Simulation summary

[r2SCAN meta-GGA] a-GaZnO (Ga:Zn = 1:2), O atom (of a hydroxyl; neighbours Zn at 2.00 Å (which has 4 O), Zn at 2.06 Å (4 O), Ga at 2.12 Å (3 O); H at 0.996 Å; 1.0 Å from the defect) at interstitial H (charge -1; as a hydroxyl; nearest metals Zn at 2.5 Å, Ga at 2.5 Å, Zn at 2.6 Å, Ga at 2.7 Å and Zn at 2.8 Å) (remark: such values missed their lab check; a learned potential made the glass; it may ionize in a larger cell; metals trap two of the electrons, and in HSE06 such forms are almost never as stable as charge +1): quadrupole coupling C_Q of ¹⁷O = -3.93 MHz, field-gradient asymmetry η = 0.35
[r2SCAN meta-GGA] amorphous In-Ga oxide (In:Ga = 1:2), O atom (bonded to 1 In and 2 Ga; 2.87 Å from the defect) at interstitial H (charge -1; as H on metal; nearest metals Ga at 1.5 Å, In at 2.7 Å, Ga at 2.8 Å, Ga at 3.5 Å and Ga at 3.6 Å) (remark: such values missed their lab check; a learned potential made the glass; usually not the lowest form at this charge; includes a lasting rearrangement of the glass): quadrupole coupling C_Q of ¹⁷O = 4.58 MHz, field-gradient asymmetry η = 0.26
[r2SCAN meta-GGA] a-In–Ga–Zn–O with cation ratio In:Ga:Zn = 1:4:1, O atom (bonded to 1 In, 2 Ga and 1 Zn; 3.85 Å from the defect) at interstitial H (charge +1; as a hydroxyl; nearest metals Ga at 2.4 Å, Ga at 2.4 Å, Ga at 2.7 Å, In at 3.1 Å and Ga at 3.1 Å) (remark: such values missed their lab check; a learned potential made the glass): quadrupole coupling C_Q of ¹⁷O = 1.94 MHz, field-gradient asymmetry η = 0.59
[r2SCAN with semicore states] amorphous Ga2O3, O atom (bonded to 4 Ga at 1.91 to 2.25 Å), defect-free, quenched sample 5 (remark: such values missed their lab check; a learned potential made the glass; the sign means little, as η is near 1): quadrupole coupling C_Q of ¹⁷O = 2.22 MHz
[r2SCAN meta-GGA] amorphous In-Ga oxide (In:Ga = 1:5), O atom (bonded to 3 Ga; 3.49 Å from the defect) at an O vacancy with one H 4.1 Å away (charge +1; as H on metal; the missing O was bonded to 3 Ga; the metals nearest to the vacant site are Ga at 2.2 Å, Ga at 2.6 Å, Ga at 2.9 Å, Ga at 3.1 Å and Ga at 3.1 Å) (remark: such values missed their lab check; a learned potential made the glass): quadrupole coupling C_Q of ¹⁷O = 6.44 MHz, field-gradient asymmetry η = 0.54
[LAK on r2SCAN geometries] amorphous Ga-Zn oxide (Ga:Zn = 5:1), O atom (bonded to 2 Ga and 1 Zn; 3.20 Å from the defect) at an O vacancy (charge 0; the missing O was bonded to 1 Ga and 2 Zn; nearest metals Ga at 1.5 Å, Zn at 1.6 Å, Zn at 2.5 Å, Ga at 3.2 Å and Ga at 3.5 Å) (remark: such values missed their lab check; a learned potential made the glass): quadrupole coupling C_Q of ¹⁷O = 5.41 MHz
[r2SCAN meta-GGA] amorphous In-Zn oxide (In:Zn = 1:5), O atom (bonded to 1 In and 3 Zn; to 1 In and 2 Zn without the defect; 2.71 Å from the defect) at interstitial H (charge +1; as a hydroxyl; nearest metals Zn at 2.2 Å, Zn at 2.4 Å, Zn at 2.6 Å, Zn at 2.7 Å and In at 2.8 Å) (remark: such values missed their lab check; a learned potential made the glass): quadrupole coupling C_Q of ¹⁷O = 2.44 MHz, field-gradient asymmetry η = 0.56
[HSE06 on r2SCAN geometries] a-InGaO (In:Ga = 2:1), O atom (bonded to 2 In and 1 Ga; 2.48 Å from the defect) at an O vacancy holding two H (charge +2; as one H on metal and a hydroxyl; the missing O was bonded to 4 In; nearest metals In at 2.1 Å, In at 2.2 Å, In at 2.5 Å, In at 2.6 Å and Ga at 3.6 Å) (remark: such values missed their lab check; a learned potential made the glass): quadrupole coupling C_Q of ¹⁷O = 4.77 MHz
[r2SCAN meta-GGA] a-InZnO (In:Zn = 1:3), O atom (bonded to 5 Zn; to 4 Zn without the defect; 3.18 Å from the defect) at interstitial H (charge -1; as H on metal; nearest metals Zn at 1.6 Å, In at 1.9 Å, Zn at 2.7 Å, Zn at 3.0 Å and Zn at 3.1 Å) (remark: such values missed their lab check; a learned potential made the glass; usually not the lowest form at this charge): quadrupole coupling C_Q of ¹⁷O = -2.49 MHz, field-gradient asymmetry η = 0.27
[HSE06 on r2SCAN geometries] amorphous In-Ga oxide (In:Ga = 3:1), O atom (bonded to 3 In; 3.83 Å from the defect) at an O vacancy holding one H (charge +1; as H on metal; the missing O was bonded to 3 In and 1 Ga; nearest metals In at 2.0 Å, In at 2.1 Å, Ga at 2.1 Å, In at 2.7 Å and Ga at 3.7 Å) (remark: such values missed their lab check; a learned potential made the glass): quadrupole coupling C_Q of ¹⁷O = 5.24 MHz
[HSE06 on r2SCAN geometries] a-GaZnO (Ga:Zn = 2:1), O atom (of a hydroxyl; neighbours Ga at 1.88 Å (which has 4 O), Ga at 1.89 Å (4 O); H at 0.998 Å; 1.0 Å from the defect) at an O vacancy holding two H (charge +2; as one H on metal and a hydroxyl; the missing O was bonded to 2 Ga and 2 Zn; nearest metals Ga at 1.9 Å, Zn at 1.9 Å, Ga at 2.4 Å, Zn at 2.5 Å and Zn at 3.3 Å) (remark: such values missed their lab check; a learned potential made the glass): quadrupole coupling C_Q of ¹⁷O = 6.28 MHz, field-gradient asymmetry η = 0.73
[r2SCAN meta-GGA] a-In–Ga–Zn–O with cation ratio In:Ga:Zn = 10:1:1, O atom (bonded to 4 In; 3.53 Å from the defect) at interstitial H (charge +1; as a hydroxyl; nearest metals In at 2.8 Å, Zn at 2.8 Å, In at 2.9 Å, Ga at 3.4 Å and In at 3.7 Å) (remark: such values missed their lab check; a learned potential made the glass; includes a lasting rearrangement of the glass): quadrupole coupling C_Q of ¹⁷O = 2.52 MHz, field-gradient asymmetry η = 0.16
[LAK on r2SCAN geometries] amorphous In-Ga-Zn oxide (In:Ga:Zn = 1:1:4), O atom (bonded to 2 In and 2 Zn; 3.00 Å from the defect) (the higher in coupling of 2 such) at an O vacancy holding one H (charge +1; as H on metal; the missing O was bonded to 2 In and 2 Zn; nearest metals In at 1.9 Å, Zn at 2.0 Å, Zn at 2.2 Å, In at 3.0 Å and Ga at 3.0 Å) (remark: such values missed their lab check; a learned potential made the glass): quadrupole coupling C_Q of ¹⁷O = 3.24 MHz
[HSE06 on r2SCAN geometries] a-In–Ga–Zn–O with cation ratio In:Ga:Zn = 5:1:6, O atom (bonded to 2 In and 2 Zn; 3.41 Å from the defect) at an O vacancy (charge +2; the missing O was bonded to 1 In and 2 Zn; nearest metals In at 2.2 Å, Zn at 2.7 Å, Zn at 2.8 Å, Zn at 2.8 Å and Zn at 3.0 Å) (remark: such values missed their lab check; a learned potential made the glass; includes a lasting rearrangement of the glass): quadrupole coupling C_Q of ¹⁷O = -3.67 MHz
[LAK on r2SCAN geometries] amorphous Ga-Zn oxide (Ga:Zn = 1:1), O atom (bonded to 1 Ga and 2 Zn at 1.85 to 1.89 Å), defect-free, quenched sample 3 (remark: such values missed their lab check; a learned potential made the glass): quadrupole coupling C_Q of ¹⁷O = 3.31 MHz
[r2SCAN meta-GGA] a-In–Ga–Zn–O with cation ratio In:Ga:Zn = 1:3:6, O atom (bonded to 2 Ga and 1 Zn; 3.03 Å from the defect) at an O vacancy holding one H (charge +1; as H on metal; the missing O was bonded to 4 Zn; nearest metals Zn at 2.0 Å, Zn at 2.0 Å, Zn at 2.9 Å, Zn at 2.9 Å and Zn at 3.3 Å) (remark: such values missed their lab check; a learned potential made the glass): quadrupole coupling C_Q of ¹⁷O = 5.78 MHz, field-gradient asymmetry η = 0.25
[HSE06 on r2SCAN geometries] a-In–Ga–Zn–O with cation ratio In:Ga:Zn = 2:3:1, O atom (bonded to 1 In and 2 Ga; 3.34 Å from the defect) at interstitial H (charge -1; as a hydroxyl; nearest metals In at 2.3 Å, Ga at 2.5 Å, Ga at 2.6 Å, Ga at 2.7 Å and Zn at 3.0 Å) (remark: such values missed their lab check; a learned potential made the glass; metals trap two of the electrons, and in HSE06 such forms are almost never as stable as charge +1; includes a lasting rearrangement of the glass): quadrupole coupling C_Q of ¹⁷O = 5.15 MHz
[HSE06 on r2SCAN geometries] amorphous In-Zn oxide (In:Zn = 1:2), O atom (bonded to 2 In and 1 Zn; 2.68 Å from the defect) at interstitial H (charge -1; as a hydroxyl; nearest metals Zn at 2.3 Å, In at 2.4 Å, Zn at 2.5 Å, Zn at 2.6 Å and In at 3.1 Å) (remark: such values missed their lab check; a learned potential made the glass; it may ionize in a larger cell; metals trap two of the electrons, and in HSE06 such forms are almost never as stable as charge +1; includes a lasting rearrangement of the glass): quadrupole coupling C_Q of ¹⁷O = 3.34 MHz
[HSE06 on r2SCAN geometries] a-In–Ga–Zn–O with cation ratio In:Ga:Zn = 4:1:1, O atom (bonded to 4 In; to 3 In without the defect; 3.03 Å from the defect) at interstitial H (charge -1; as H on metal; nearest metals In at 1.8 Å, In at 3.1 Å, In at 3.4 Å, In at 3.5 Å and In at 3.5 Å) (remark: such values missed their lab check; a learned potential made the glass; usually not the lowest form at this charge): quadrupole coupling C_Q of ¹⁷O = 3.28 MHz
[LAK on r2SCAN geometries] a-In–Ga–Zn–O with cation ratio In:Ga:Zn = 3:2:1, O atom (bonded to 2 In and 1 Ga; 2.80 Å from the defect) at an O vacancy (charge 0; the missing O was bonded to 1 In and 2 Ga; nearest metals Ga at 1.5 Å, Ga at 1.7 Å, In at 2.7 Å, Ga at 3.3 Å and Zn at 3.6 Å) (remark: such values missed their lab check; a learned potential made the glass): quadrupole coupling C_Q of ¹⁷O = 4.78 MHz
[LAK on r2SCAN geometries] amorphous In-Ga-Zn oxide (In:Ga:Zn = 1:3:2), O atom (bonded to 1 In, 1 Ga and 1 Zn at 1.84 to 2.15 Å), defect-free, quenched sample 6 (remark: such values missed their lab check; a learned potential made the glass): quadrupole coupling C_Q of ¹⁷O = 3.69 MHz
[LAK on r2SCAN geometries] a-In–Ga–Zn–O with cation ratio In:Ga:Zn = 5:1:3, O atom (bonded to 3 In; 3.98 Å from the defect) at an O vacancy holding one H (charge -1; as H on metal; the missing O was bonded to 2 In, 1 Ga and 1 Zn; nearest metals Ga at 1.8 Å, In at 2.1 Å, In at 2.2 Å, Zn at 2.2 Å and In at 3.5 Å) (remark: such values missed their lab check; a learned potential made the glass; it may ionize in a larger cell; metals trap two of the electrons, and in HSE06 such forms are almost never as stable as charge +1; the sign means little, as η is near 1): quadrupole coupling C_Q of ¹⁷O = -3.83 MHz
[HSE06 on r2SCAN geometries] amorphous Ga-Zn oxide (Ga:Zn = 1:5), O atom (bonded to 1 Ga and 2 Zn; 3.36 Å from the defect) at an O vacancy with one H 2.4 Å away (charge -1; as H on metal; the missing O was bonded to 4 Zn; the metals nearest to the vacant site are Zn at 1.6 Å, Zn at 1.6 Å, Zn at 1.8 Å, Zn at 2.3 Å and Zn at 3.2 Å) (remark: such values missed their lab check; a learned potential made the glass; the structure isn't a minimum in HSE06; it may ionize in a larger cell; metals trap two of the electrons, and in HSE06 such forms are almost never as stable as charge +1): quadrupole coupling C_Q of ¹⁷O = -4.41 MHz
[LAK on r2SCAN geometries] a-InZnO (In:Zn = 1:1), O atom (bonded to 2 In and 2 Zn at 1.88 to 2.26 Å), non-defective cell, melt-quench realization 7 (remark: such values missed their lab check; a learned potential made the glass): quadrupole coupling C_Q of ¹⁷O = 2.12 MHz